transition-state theory on rev-vdW-DF2//r²SCAN+rVV10 run on OH-terminated amorphous SiO2 (4.1 OH nm⁻²), butylsilane adsorbed, 1.45 nm² surface unit cell (remark: not checked against measurements; one patch of a glass that a learned potential made; the slab has a lower form) finished: Arrhenius parameter E_a of molecular desorption at 250 °C = 0.56 eV, 150 °C rate constant for desorption as the intact molecule, as log10(k/s⁻¹) = 10.6, 250 °C rate constant for desorption as the intact molecule, as log10(k/s⁻¹) = 11.9, 350 °C rate constant for desorption as the intact molecule, as log10(k/s⁻¹) = 12.8